First-principles data

- α-Al2O3 (0001) (hydroxylated, bridging OH: 15.3 nm⁻²), Mg atom (bonded to 3 O of the surface) of the adsorbed product of the step O-H* + O-Mg(C5H5)* → (O)2Mg* + CpH (earlier: MgCp2 binds at O-H and loses Cp as CpH), coverage = 0.73/nm2: HSE06 ΔSCF on r²SCAN+rVV10 geometries (remark: its lab check passed, but had no case like this; its calibration, in a metal, may not carry over; the product may have lower forms) Mg 2p3/2 core-level binding energy (CLBE, from the surface's pre-adsorption vacuum level, aligned to one measured peak) 54.07 eV
- bare MgO (100) substrate, surface Mg atom (bonded to 4 O, and to F of the adsorbate; level with the adsorbate-free surface's top heavy atom; one of 3 alike) beside reacted XeF2 (split into Xe (with no bond to the surface) and 2 × F (on Mg)), coverage = 0.71/nm2: HSE06 ΔSCF on r²SCAN+rVV10 geometries (remark: its lab check passed, but had no case like this; its calibration, in a metal, may not carry over; other products may be lower) Mg 2p3/2 core-level binding energy (CLBE, from the surface's pre-adsorption vacuum level, aligned to one measured peak) 54.30 eV